Formula, Symmetry, Theory, Volume [A^3/atom]
AlAs3Sc2, "P-6m2, No. 187", PBEsol, 19.7
W2Ge3C5, I-4m2, PET-MAD-S 1.6 (machine-learned potential), 12.3